A C atom (in C5H9O2; bonded to 3 H and C; one of 3 alike) of reacted tBuCOOH (split into C5H9O2 (on Si) and H (on O)) on dehydrated a-SiO₂ surface carrying free OH groups (1.4 per nm²) alongside strained, exposed Si atoms (θ = 0.69 nm⁻²) was studied in r²SCAN ΔSCF on r²SCAN+rVV10 geometries (remark: not checked against measurements; one small patch, and a learned potential made the glass; the surface is metastable, as it has a lower form; other products may be lower), where its core-level C 1s binding-energy shift (relative to C bonded to 3 H and C in gaseous tBuCOOH) equals 0.03 eV, its initial-state part of the C 1s shift (relative to C bonded to 3 H and C in gaseous tBuCOOH) equals 0.55 eV and its final-state (screening) part of the C 1s shift (relative to C bonded to 3 H and C in gaseous tBuCOOH) equals -0.52 eV.

Within RPBE ΔSCF on r²SCAN+rVV10 geometries, a C atom (in CH3; bonded to 3 H, and to 3 Mo of the surface) of reacted AlMe2Cl (split into CH3AlCl (on Mo and O) and CH3 (on Mo)) on Mo(110), with half a layer of O in threefold hollows (2×1) (coverage 0.89 per nm²) (remark: not checked against measurements; other products may be lower) is found to have a ΔE_B(C 1s) relative to C bound to 3 H and Al in gaseous Me2AlCl, after adding the work function Φ of the adsorbate-free surface of -1.16 eV.

A C atom (in C2H3O2; bonded to 3 H and C) of reacted acetic acid (split into C2H3O2 (on Al) and H (on O)) on clean α-Al₂O₃(0001) surface (θ = 0.73 nm⁻²) was studied in PBEsol ΔSCF on r²SCAN+rVV10 geometries (remark: not checked against measurements; other products may be lower), where its C 1s core-level shift (CLS) from the line of C with bonds to 3 H and to C in gas-phase AcOH equals -0.92 eV.

Within PBEsol ΔSCF on r²SCAN+rVV10 geometries, a C atom (bonded to 3 H and C; one of 2 alike) of intact adsorbed acetone on Ru(0001) (clean surface) (θ = 0.99 nm⁻²) (remark: not checked against measurements) is found to have a core-level C 1s binding-energy shift (relative to C bonded to 3 H and C in gaseous acetone, after adding the adsorbate-free surface's work function) of -1.61 eV.

A C atom (in C11H21O2; bonded to 2 C and O) of reacted 2,2,6,6-tetramethyl-3,5-heptanedione (enol) (turned into C11H21O2 (with H from the slab, on Si)) on silicon (100) surface in the 2×1 reconstruction with one hydrogen atom bonded to each dimer atom (θ = 0.42 nm⁻²) was studied in HSE06 ΔSCF on r²SCAN+rVV10 geometries (remark: not checked against measurements; other products may be lower), where its core-level C 1s binding-energy shift (relative to C bonded to O and 2 C in gaseous Hthd, 1.32, 1.37 and 1.51 Å from its heavy neighbours) equals -1.82 eV.

A C atom (bonded to 2 H, C and S) of intact adsorbed EtSH on (1̄11)-oriented monoclinic ZrO₂ after surface hydroxylation (4.5 × 10¹⁴ OH/cm² in bridging sites) (θ = 0.75 nm⁻²) was studied in r²SCAN ΔSCF on r²SCAN+rVV10 geometries (remark: not checked against measurements; at best metastable, as a reacted form is lower), where its core-level C 1s binding-energy shift (relative to C bonded to 2 H, C and S in gaseous EtSH) equals -1.13 eV, its initial-state part of the C 1s shift (relative to C bonded to 2 H, C and S in gaseous EtSH) equals 0.19 eV and its final-state (screening) part of the C 1s shift (relative to C bonded to 2 H, C and S in gaseous EtSH) equals -1.32 eV.